DFT results

Rb2PdH6 (space group Fm-3m) was studied in QSGW, where its theoretical electronic band gap equals 6.5 eV.
Ti4Ru3Cu (space group Fmmm) was studied in DFT-PBEsol, where its theoretical electronic band gap equals 0.0 eV.
Within hybrid DFT (HSE06), Ta4C3P (space group R-3m) is found to have a theoretical electronic band gap of 0.0 eV.
Within hybrid DFT (HSE06), RhGe2 (space group Fm-3m) is found to have a theoretical electronic band gap of 0.0 eV.
Within HISS, Ti3V2N4 (space group C2/m) (at a pressure of 4 GPa) is found to have a theoretical electronic band gap of 0.0 eV.
Fr3YLu2S6 (space group C2/m) (at a pressure of 1 GPa) was studied in DD-r2SCANH, where its theoretical electronic band gap equals 3.6 eV.
Within hybrid DFT (HSE06), ordered Hf1.5Ti1.5Ir (space group R32) is found to have a theoretical electronic band gap of 0.0 eV.
TaIr2In (space group P4/mmm) (with the lattice vectors of TaCo2In) was studied in DFT-PBEsol, where its theoretical electronic band gap equals 0.0 eV.